When an O vacancy near the interface of SiO2 on the polar faces of 4H-SiC (model 3) (3.8 Å into the amorphous SiO2 from interface 1, the Si face, (0001), of 4H-SiC against SiO2, at a site bonded to 2 Si) is calculated with HSE06 (remark: one site in one model; includes a wider rearrangement of the stack; its rebonding leaves an atom further out short of a bond; not converged with the cell's size; this method missed its lab check), the transition level above valence band of 4H-SiC (+2/0) is 1.20 eV, the transition level below conduction band of 4H-SiC (+2/0) is 1.94 eV, the transition level above valence band of amorphous SiO2 (+2/0) is 3.83 eV and the transition level below conduction band of amorphous SiO2 (+2/0) is 3.65 eV.